r2SCAN on r2SCAN+rVV10 geometries run on α-cristobalite SiO2(101) with 4.9 single silanols per nm², N atom (in H3N2Ru; bonded to 2 H, N and Ru) of the adsorbed product of the step O-Ru(C5H5)* + N2H4 → O-Ru(NHNH2)* + CpH (earlier: RuCp2 binds at O-H and loses Cp as CpH), coverage 0.61 per nm² (remark: the product may have lower forms) finished: net Bader charge of the nitrogen atom in the ground state = -0.80 e, Bader charge of N with the core hole (hole charge included) = -0.96 e, change in adsorbate Bader electron population from the ground state to the core-hole state (overestimates electron transfer) = 0.25
scalar-relativistic MP2 run on an isolated pair of neutral Co and Ru atoms, lowest electronic state found, head-on collision, by centre-of-mass energy (remark: not checked against measurements; less sure, as one determinant describes the pair poorly) finished: r_min at 100 eV = 1.005 Å, r_min at 300 eV = 0.802 Å
GGA-PBEsol run on RuAl (ruthenium monoaluminide) [Pm-3m, #221], [011]-oriented step edge on the aluminum-terminated (100) face, unreconstructed, one layer high, from the vicinal (3 -1 1) surface with terraces 6.3 Å wide, second lowest-energy edge termination in PBEsol at midway chemical potentials, whose least coordinated atom is Al with 4 neighbours, with 1 more Al atom per period than the crystal and its terraces would have, for the Al atom with 9 neighbours within 3.09 Å finished: outward displacement from the bulk position normal to the vicinal surface = -0.13 Å, mean bond-length relaxation (d − d_bulk)/d_bulk = -1.2 %
ωB97X-D3(BJ) run on gaseous GeMe3(NHMe), name: trimethyl(methylamino)germane finished: ∠(C–Ge–N)_max = 112 deg
one-shot HSE06 on r2SCAN+rVV10 orbitals and geometries run on a free-standing (100) film of 6 cation layers cut from monoclinic (P21/c) HfO2, with 2 × (O replaced by NH) on each face per 27 Å² cell (remark: not checked against measurements; sensitive to the arrangement of H; the k-mesh can miss a band edge) finished: electron affinity from the bulk CBM, averaged over both surfaces = 1.14 eV
ωB97M-V//ωB97X-D3(BJ) run on gaseous Sb(vinyl)Cl, name: chloro(vinyl)antimony (remark: not checked against measurements) finished: adiabatic EA = 1.60 eV
HSE06 run on α-aluminum(III) oxide [R-3c, #167], H_i diffusion, path: the lowest for long-range travel, charge +1 (remark: not checked against measurements) finished: lowest eigenvalue of the saddle-point elastic dipole tensor relative to the orientation-averaged ground state (positive for lattice expansion) = -3.9 eV, ΔP2 (ΔP1 ≤ ΔP2 ≤ ΔP3), principal values of the saddle-point elastic dipole minus the orientation-averaged ground-state dipole, positive = expansive = -1.6 eV, largest principal value of the saddle-point elastic dipole tensor relative to the orientationally averaged ground-state dipole tensor (positive for lattice expansion) = 7.8 eV
r²SCAN run on amorphous InGaZnO4, 11 O atoms (those within 4 Å of the defect) at an O vacancy (charge +2; the missing O was bonded to 3 In and 1 Ga; nearest metals In at 2.2 Å, Ga at 2.2 Å, In at 2.4 Å, In at 2.9 Å and Zn at 3.5 Å) (remark: not checked against measurements; a learned potential made the glass; without the cell's charged background, about 0.2 eV higher per unit of positive charge) finished: average initial-state O 1s BE shift vs. the same atoms in the defect-free cell = 0.14 eV
r²SCAN run on nitrogen substituting for oxygen in amorphous indium zinc oxide with In:Zn = 1:2, O site with d(O–Zn) = 1.96 Å and d(O–In) = 2.22, 2.23, 2.26 Å in the defect-free cell (remark: a learned potential made the glass; not checked against measurements, and a related check on crystals missed; a single hole may be bound too weakly; one site in one model) finished: trap depth Ec − Et (+/0) = 0.85 eV, trap depth Ec − Et (0/−) = 0.50 eV, trap level Et − Ev (+/0) = 0.06 eV, trap level Et − Ev (0/−) = 0.40 eV
r²SCAN run on amorphous oxide with a metal composition of In:Ga:Zn = 1:3:2, O atom (bonded to 2 Ga and 1 Zn; 3.85 Å from the defect) at an O vacancy holding one H (charge +1; as H on metal; the missing O was bonded to 1 In, 1 Ga and 1 Zn; nearest metals Zn at 1.8 Å, In at 2.2 Å, Ga at 2.7 Å, Zn at 3.3 Å and Zn at 3.7 Å) (remark: such values missed their lab check; a learned potential made the glass) finished: C_Q (e²qQ/h) of ¹⁷O = 3.99 MHz, EFG tensor asymmetry = 0.67
r2SCAN+rVV10 run on β-Si3N4(0001), surface coverage 6.0 NH2 nm⁻² and 6.0 NH nm⁻², reaction N-H* + SiMe2(NMe2)2 → N-SiMe(NMe2)2* + CH4 (first ligand exchange), slab model with a 1.50 nm² lateral cell finished: ZPE correction to the activation barrier, relative to the adsorbed state = -0.09 eV, ZPE(TS) − ZPE(separated reactants) = -0.07 eV, ΔZPE_ads before reaction = 0.02 eV, ZPE correction to the reaction energy, separated reactants → separated products = -0.06 eV
ωB97M-V//ωB97X-D3(BJ) run on gaseous InMe2(StBu), name: (tert-butanethiolato)dimethylindium finished: contribution of indium 5p atomic orbitals to the molecular orbital holding the excess electron in the relaxed anion = 42 %, contribution of indium 5s atomic orbitals to the molecular orbital holding the excess electron in the relaxed anion = 23 %, contribution of carbon 2p atomic orbitals to the molecular orbital holding the excess electron in the relaxed anion = 11 %, contribution of sulfur 3p atomic orbitals to the molecular orbital holding the excess electron in the relaxed anion = 8 %, contribution of hydrogen 1s atomic orbitals to the molecular orbital holding the excess electron in the relaxed anion = 4 %, fraction of the relaxed anion's excess-electron orbital outside the occupied free-atom shells = 9 %
DLPNO-CCSD(T)/CBS//B3LYP-D4 plus ωB97M-V/SMD solvation run on splitting of SiH3-H at the Si-H bond by F⁻ under aqueous conditions, plus 3 explicit H2O, etchant conc. 1 M, proceeding associatively (remark: this method missed its lab check; the change with temperature is unreliable) finished: base-10 logarithm of the per-bond Eyring rate in s⁻¹ at 80 °C and an etchant concentration of 1 mol L⁻¹ = -5.4
optB88-vdW//rev-vdW-DF2 run on the reaction MoOI* → MoO* + I* on Si-terminated Mo3Si(110) (remark: this method puts whole depositions too far uphill) finished: surface reaction energy ΔE, each adsorbate in its own cell = 0.56 eV
rev-vdW-DF2 run on stack of two WSSe monolayers with opposing dipoles (S-W-Se/Se-W-S) in the AbA BcB arrangement, anion positions in capital letters, lowest atomic plane first (remark: not checked against measurements; sensitive to the choice of valence shells) finished: vertical separation between the closest atomic planes of neighboring layers = 3.238 Å
ωB97M-V//ωB97X-D3(BJ) run on the gas-phase dissociation AlMe(SMe)⁺ → Al(SMe) + CH3⁺ (remark: not checked against measurements) finished: 0 K dissociation energy = 4.97 eV